DFT results

Q: What does r²SCAN+U give for C1 Co1 O3 [Cmcm, No. 63]?
A: The me* along b is 9.0 m₀, the me*[100] is 19 m₀ and the electron effective mass along the c axis is 34 m₀.

Task: estimate the r2SCAN meta-GGA result for B3 H3 O7 Sr1 [P21/c, No. 14].
Answer: shortest H–O distance 0.97 Å, shortest B–O distance 1.36 Å and shortest Sr–O distance 2.48 Å

Q: What does r2SCAN meta-GGA give for Al1 Pu3 [Pm-3m, No. 221]?
A: The shortest Pu–Al distance is 3.28 Å and the first-neighbor distance r(Pu–Pu) is 3.28 Å.

Task: estimate the r²SCAN+rVV10 result for C19H16BrNO [P21, No. 4].
Answer: shortest H–N distance 1.02 Å, shortest C–H distance 1.08 Å, shortest C–O distance 1.23 Å, shortest C–N distance 1.37 Å, first-neighbor distance r(C–C) 1.38 Å and shortest C–Br distance 1.90 Å

Task: estimate the r2SCAN meta-GGA result for La3Ga4Si2 [C2/m] (remark: metallic, and in good metals electrons carry most of the heat).
Answer: ratio of bulk to shear moduli (K/G) 1.28, speed of sound (longitudinal) 5.22 km s⁻¹, vt 3.23 km s⁻¹, mean sound speed 3.56 km s⁻¹, Debye temperature 373 K and lower limit of lattice thermal conductivity 0.81 W/m·K

Q: What does r²SCAN+U+rVV10 give for K2Ni(CO3)2·4H2O [P21/c]?
A: The hydrostatic pressure coefficient of the energy gap is 75.5 meV/GPa, the calculated bandgap volume deformation potential αV is -2.03 eV, the logarithmic derivative of the magnetic moment with respect to volume is -0.02 and the bulk modulus of elasticity is 26.9 GPa.

Q: What does r2SCAN meta-GGA give for Ir2 Sc3 Zn1 [P4/mmm, No. 123]?
A: The shortest Sc–Ir distance is 2.77 Å and the shortest Sc–Zn distance is 2.88 Å.

Q: What does r2SCAN meta-GGA give for Au6 Mg3 Sr2 [R-3c, No. 167]?
A: The shortest Mg–Au distance is 2.68 Å and the shortest Sr–Au distance is 3.30 Å.

Q: What does r²SCAN+U give for Fe1 O6 Re1 Sr2 [C2/m, No. 12]?
A: The Sr 4d projected DOS at the Fermi level (states/eV per Sr atom) is 0.036, the Fe 3d projected DOS at the Fermi level (states/eV per Fe atom) is 0.11, the Re 5d projected DOS at the Fermi level (states/eV per Re atom) is 1.13 and the O 2p projected DOS at the Fermi level (states/eV per O atom) is 0.13.

Task: estimate the r2SCAN meta-GGA result for Fe1 Ni1 Pd4 [C2/m, No. 12].
Answer: shortest Ni–Pd distance 2.57 Å and shortest Fe–Pd distance 2.58 Å

Task: estimate the r2SCAN meta-GGA result for La1 Pt1 Sn2 [P21/m, No. 11].
Answer: stiffness matrix element C46 5.3 GPa

Task: estimate the r2SCAN meta-GGA result for Ge1 Mn2 [Pnma, No. 62].
Answer: Mn 3d projected DOS at the Fermi level (states/eV per Mn atom) 0.64, Ge 4s projected DOS at the Fermi level (states/eV per Ge atom) 0.019 and Ge 4p projected DOS at the Fermi level (states/eV per Ge atom) 0.38

Task: estimate the r2SCAN meta-GGA result for Fe3 Pd2 Pt2 [C2/m, No. 12].
Answer: Bader volume averaged over Fe sites 10.6 Å^3, Bader volume averaged over Pd sites 14.9 Å^3 and Bader volume averaged over Pt sites 18.4 Å^3

Task: estimate the r2SCAN meta-GGA result for BaAu2In2 [C2/m].
Answer: absorptive part of the interband relative permittivity at 0.5 eV 44, absorptive part of the interband relative permittivity at 0.75 eV 36, absorptive part of the interband relative permittivity at 1 eV 38, absorptive part of the interband relative permittivity at 1.25 eV 32, absorptive part of the interband relative permittivity at 1.5 eV 23 and absorptive part of the interband relative permittivity at 2 eV 11

Task: estimate the r²SCAN shifted to the HSE06 gap + spin-orbit coupling result for F6 O4 Pb1 Zr3 [Fm-3m, No. 225].
Answer: long-wavelength refractive index 1.97, clamped-ion dielectric permittivity ε(∞) 3.89, RI at 589 nm 2.01, Abbe number (νd) 37, photon energy at which the direct absorption coefficient reaches 1 μm⁻¹ 4.78 eV and calculated onset energy in excess of the band gap Eg 0.91 eV

Q: What does r²SCAN+rVV10 give for SbTe3 [P4/mmm] (remark: metallic, and in good metals electrons carry most of the heat)?
A: The ratio of bulk to shear moduli (K/G) is 5.42, the speed of sound (longitudinal) is 3.28 km s⁻¹, the vt is 1.26 km s⁻¹, the mean sound speed is 1.43 km s⁻¹, the Debye temperature is 135 K and the lower limit of lattice thermal conductivity is 0.33 W/m·K.